1. O dangling bond (back-bonded to two Al atoms) with added H near the amorphous Al$_2$O$_3$/monolayer MoS$_2$ interface, at a depth of 1.8 Å in amorphous Al$_2$O$_3$ from interface 1: HSE06+D3(BJ) (remark: one site in one model; a lower structure may be missing; not checked against measurements) binding energy (positive if bound) relative to interstitial H 6.5 Å into the amorphous Al2O3 (Fermi level at the VBM of monolayer MoS2) 1.18 eV, binding energy (positive if bound) relative to interstitial H 6.5 Å into the amorphous Al2O3 (Fermi level at mid-gap of monolayer MoS2) 1.23 eV, binding energy (positive if bound) relative to interstitial H 6.5 Å into the amorphous Al2O3 (Fermi level at the CBM of monolayer MoS2) 1.23 eV
2. gas-phase reaction [GaCl2(OMe)]2 → 2 GaCl2(OMe): r2SCAN-D4//PBE0-D3(BJ) (remark: not checked against measurements) dissociation enthalpy at 298 K 220.1 kJ/mol
3. a free-standing (101) film of 6 cation layers cut from tetragonal (P42/nmc) HfO2, indexed on a 3.6 × 3.6 × 5.2 Å cell, bare, doped with 2 Y for Hf and 1 O vacancy per 45 Å² cell, dopants in the second cation layer: LDA on r2SCAN+rVV10 geometries (remark: not checked against measurements; the doped film is only metastable) solution energy (taking up bixbyite Y2O3 and giving off monoclinic HfO2) -0.692 eV per Y, change on doping in the vacuum-level step (face near the dopants minus far face) -1.04 eV
4. ZrRhGe (space group Pnma), r2SCAN structure, axes b < a < c: LAK + Boltzmann transport with a constant mean free path (remark: not checked against measurements) transverse orbital magnetoresistance Δρ/ρ (averaged over three axes, with field times mean free path at 100 T nm) 0.98 %, transverse orbital magnetoresistance Δρ/ρ (averaged over three axes, with field times mean free path at 1000 T nm) 28 %, longitudinal orbital magnetoresistance Δρ/ρ (averaged over three axes, with field times mean free path at 100 T nm) 0.39 %, longitudinal orbital magnetoresistance Δρ/ρ (averaged over three axes, with field times mean free path at 1000 T nm) 13 %
5. scandium-doped wurtzite AlN (16.7% of cation sites), (0001)-oriented film at 0% epitaxial strain, biaxial, one Al$_{40}$Sc$_8$N$_{48}$ special quasirandom structure, uniform switching through the hexagonal layered (h-BN-type) phase: r2SCAN+rVV10 (remark: not checked against measurements) switching barrier 330.3 meV per formula unit, energy of the reversed state relative to the start, with the dopants left in place 1.1 meV per formula unit
6. N-decorated interface (7.8 N/nm²) between two B20 CoSi(001) crystals, stack given from the bottom upwards, close-packed rows aligned: r2SCAN + Landauer transport (remark: this method missed its lab check on sharp joins of pure metals; an idealized interface; sensitive to the cell, as the crystal has few channels; a lower structure may exist) specific resistance of one spin channel alone (spin up) 557 fΩ m², specific resistance of one spin channel alone (spin down) 119 fΩ m²
7. amorphous phase of InGaZnO$_4$ (270 K/ps quench), Ga atom (with a share of the trapped electrons; neighbours O at 1.84, 1.97 and 1.98 Å; nearest metal In at 2.93 Å; 1.61 Å from the defect) at an O vacancy (charge 0; the missing O was bonded to 1 In, 1 Ga and 1 Zn; nearest metals Ga at 1.6 Å, In at 2.4 Å, Zn at 2.5 Å, Zn at 2.8 Å and In at 3.0 Å): r²SCAN (remark: a learned potential made the glass; it may ionize in a larger cell) gain of s electrons in the atom's sphere (relative to the same atom without the defect) 0.12
8. wurtzite gallium nitride, defect pair of a N self-interstitial and a Si substitutional on Ga ($\mathrm{N_{i}}$–$\mathrm{Si_{Ga}}$), q = 0, point group Cs: r²SCAN bond length N-N (at the defect) 1.446 Å, bond length Si-N (the shortest at the defect) 1.661 Å, net spin moment 0 μB
9. the reaction CH3C(O)O* + O* → CH2C(O)O* + OH* on Ru(10-11): rev-vdW-DF2 (remark: this method missed its lab check) activation barrier from the separately adsorbed reactants 1.46 eV
10. hydrogen interstitial near the heterointerface of an amorphous Al$_2$O$_3$ film on amorphous InGa$_3$Zn$_2$O$_8$, site in a-Al$_2$O$_3$ at 1.9 Å from interface no. 1, bound to 1 O in the +1 state and to 1 Ga in the -1 state: TASK (remark: one site in one model; one charge is only metastable; its depth differs with its charge; the same calculation in HSE06 missed its lab check) transition level above valence band of amorphous InGa3Zn2O8 (+1/-1) 2.75 eV
11. lone Cu atom on a free-standing 1H-MoS$_2$ sheet, one layer thick, with Re substituting for one Mo: r2SCAN+rVV10 (remark: not checked against measurements; assumes that the spin changes freely) barrier to pass through the sheet from where it lands 3.31 eV
12. polar orthorhombic Hf$_{0.5}$Zr$_{0.5}$O$_2$ with Ce substituting for 12.5% of the cations, no applied stress, random alloy modelled by one Hf$_{14}$Zr$_{14}$Ce$_4$O$_{64}$ SQS, single-domain, axis convention: 1 the longest axis, 3 parallel to P on the fluorite-referenced branch: DFT-LDA (remark: not checked against measurements) elastic constant C11 386 GPa, elastic constant C22 394 GPa, elastic constant C33 383 GPa, elastic constant C23 145 GPa, elastic constant C13 139 GPa, elastic constant C12 164 GPa